According to HSE06 hybrid DFT, ZrTaN3 in Pnma has a theoretical band gap E$_g$ of 0.47 eV.
According to r2SCAN meta-GGA, Al$_2$HfGe in I4/mmm has a volume of 16.9 A^3/atom.
According to r2SCAN meta-GGA, Sc3TeSe in P21/m has an elongation of the equilibrium morphology of 1.13, a Wulff shape flatness of 1.092, a dominant facet family's share of the equilibrium crystal shape (ECS) area of 15 %, a weighted surface energy γ̄ (Wulff shape) of 0.76 J/m2, a formation energy of a 5-nanometer particle of -1.065 eV per atom and a sphericity of the equilibrium crystal shape of 0.95.
At the HSE06 hybrid DFT level, Rb$_3$YB$_2$O$_6$ in P$\bar{3}$m1 shows a theoretical band gap E$_g$ of 4.36 eV.
According to r2SCAN meta-GGA, the (10$\bar{1}$) surface plane of Nb$_2$ScO$_6$ in P2$_1$/c has a work function of 4.38 eV.
At the r2SCAN meta-GGA level, the (310) surface plane of PdMg$_{15}$S$_{16}$ in Im$\bar{3}$m shows a specific surface energy of 0.66 J/m2.
At the r2SCAN meta-GGA level, HfScSb in P4/nmm shows a D$_{calc}$ of 8.37 g/cm³, a formation energy ΔE$_{cp}$ relative to the most competing phases of 18 meV per atom, a cohesive energy of 5.07 eV per atom and a Fermi-level density of states of 0.82 per eV per atom.
At the r2SCAN meta-GGA level, the (211) surface plane of ThGe in Pnma shows a specific surface energy of 1.19 J/m2.